Simulation summary

formula; symmetry; functional; remark; magnetic moment per atom [μB/atom]
Co2IrAl4; I4/mmm; r2SCAN meta-GGA; -; 0.0
HfSi₃; I4/mmm, No. 139; r2SCAN meta-GGA; -; 0.0
Mo₇Si₃; Fmmm, No. 69; r2SCAN meta-GGA; -; 0.0
CuGeO3; Pbcm; r2SCAN+U; -; 0.0
BiGeSe₄; P6₃/mmc, No. 194; r2SCAN+rVV10; -; 0.0
Be₃WN₄; I4̄2m, No. 121; r2SCAN meta-GGA; -; 0.0
Na₆Mn₂GaO₃F₇; P3m1, No. 156; r2SCAN+U; -; 0.0
WFe₃; Cmcm, No. 63; r2SCAN meta-GGA; -; 1.5
VW2O6; P42/mnm; r2SCAN+U; the magnetic order is undecided; 0.6
ScMg₂Si₂; P2₁/m, No. 11; r2SCAN meta-GGA; -; 0.0
GaTiAsO₆; P3̄1c, No. 163; r2SCAN+rVV10; -; 0.0
Ti₆CuGa; Pmm2, No. 25; r2SCAN meta-GGA; the magnetic order is undecided; 0.1
MnGaAlTe₃Se; Pmn2₁, No. 31; r2SCAN+rVV10; -; 0.0
LiCaCuS₂; P3m1, No. 156; r2SCAN meta-GGA; -; 0.0
Rb₇Mn₂I₁₁; C2/c, No. 15; r2SCAN+U+rVV10; the magnetic order is undecided; 0.0
brookite titanium dioxide; -; r2SCAN+rVV10; -; 0.0